As2La6S3Se (No. 12), neutral interstitial S, relative to the pure elements, supercell of 36 atoms / WC (remark: doubtful: it includes the strain energy of another functional's geometry) / formation energy -0.5 eV
Sr3PtSn3 (P-1), neutral N interstitial, 28-atom cell, from the pure elements / vdW-DF2 (remark: doubtful: it includes the strain energy of another functional's geometry) / formation energy 0.2 eV
AlGa7S2Se6 (No. 156), neutral Se vacancy (site 6 of 6), relative to the pure elements, supercell of 48 atoms / LDA (remark: doubtful: it includes the strain energy of another functional's geometry) / formation energy 2.8 eV
CdMgO6Zn4 (No. 143), neutral interstitial Cd, relative to the pure elements, supercell of 36 atoms / MS-B86bl (remark: doubtful: it includes the strain energy of another functional's geometry) / formation energy 4.6 eV
Sn4SiGe3 (Pm), neutral Ge vacancy (next to 1 Si and 3 Sn), 32-atom cell, from the pure elements / HSE06 (remark: doubtful: it includes the strain energy of another functional's geometry) / formation energy 1.2 eV
CaH6IrNa (No. 216), neutral Na vacancy, relative to the pure elements, supercell of 72 atoms / MACE-MPA-0 (machine-learned potential) / formation energy 1.8 eV
HfN3Zr2 (No. 187), neutral Zr vacancy (site 3 of 3), relative to the pure elements, supercell of 48 atoms / r²SCAN (remark: doubtful) / formation energy 4.0 eV
monoclinic CoGeO3, neutral antisite Ge on the Co sublattice (site 2 of 2), relative to the pure elements, supercell of 40 atoms / r²SCAN / formation energy 1.2 eV
As4TiZr3 (No. 156), neutral Ti vacancy, relative to the pure elements, supercell of 32 atoms / r²SCAN (remark: doubtful) / formation energy 2.4 eV
AlMo2 (No. 164), neutral Al vacancy, Al-rich case, periodic cell with 27 atoms / LDA (remark: doubtful: it includes the strain energy of another functional's geometry) / formation energy 3.1 eV
Br4ORbV (No. 5), neutral interstitial O, relative to the pure elements, supercell of 28 atoms / r2SCAN+D3(BJ) / formation energy -0.2 eV
Pb4S3Se (No. 65), neutral antisite Se on the Pb sublattice (site 3 of 4), relative to the pure elements, supercell of 32 atoms / r²SCAN / formation energy 2.5 eV
C2GeInTi4 (No. 187), neutral Ti vacancy (site 1 of 2), relative to the pure elements, supercell of 32 atoms / SevenNet-l3i5 (machine-learned potential) / formation energy 4.0 eV
Mg2Pb3S5 (C2/m), neutral Pb vacancy (site 2 of 2), 40-atom cell, from the pure elements / PBEsol / formation energy 2.0 eV
SSe3Zn4 (No. 121), neutral Se vacancy (site 1 of 2), relative to the pure elements, supercell of 32 atoms / r²SCAN / formation energy 3.9 eV
HfTeH2 (R3m), neutral H vacancy (site 1 of 2), 64-atom cell, from the pure elements / HSE06 (remark: doubtful: it includes the strain energy of another functional's geometry) / formation energy 0.4 eV
Nb5Cr (Cmmm), neutral Cr-on-Nb antisite (site 3 of 3), 24-atom cell, Cr-rich / r2SCAN+rVV10 (remark: doubtful: it includes the strain energy of another functional's geometry) / formation energy 0.8 eV
Al3Ir2NiTi3 (No. 189), neutral Ti vacancy, relative to the pure elements, supercell of 27 atoms / HSE06 (remark: doubtful: it includes the strain energy of another functional's geometry) / formation energy 4.0 eV
GeI3Tl (No. 62), neutral Tl vacancy, relative to the pure elements, supercell of 40 atoms / r²SCAN / formation energy 1.9 eV
Al2As5Ga5Sb2 (No. 8), neutral Sb vacancy (next to 3 Al and 1 Ga), relative to the pure elements, supercell of 42 atoms / PBEsol+D3 (remark: doubtful: it includes the strain energy of another functional's geometry) / formation energy 2.5 eV
Mo7Ti (No. 166), neutral antisite Ti on the Mo sublattice (site 2 of 3), Ti-rich case, periodic cell with 32 atoms / r2SCAN+rVV10 / formation energy -0.4 eV
C6NbSi3Ta2 (No. 156), neutral antisite Nb on the Si sublattice (site 1 of 3), relative to the pure elements, supercell of 36 atoms / LDA (remark: doubtful: it includes the strain energy of another functional's geometry) / formation energy 1.1 eV
Li2Mo2O10U (No. 2), neutral O vacancy (site 4 of 5), relative to the pure elements, supercell of 30 atoms / rVV10 (remark: doubtful: it includes the strain energy of another functional's geometry) / formation energy 4.8 eV
Ga9Hf2Sc (No. 123), neutral antisite Ga on the Sc sublattice, relative to the pure elements, supercell of 48 atoms / r²SCAN / formation energy 3.5 eV